Calculated properties

TASK gives a near-interface C_Si defect in SiO₂/4H-SiC(11̄00) (interface 2, 5.6 Å deep in SiC (4H polytype), site with C coordination number 4) (remark: one site in one model; shallow levels aren't counted) a charge state of lowest formation energy for E_F from E_v to E_c of 4H-SiC of 0.00 e.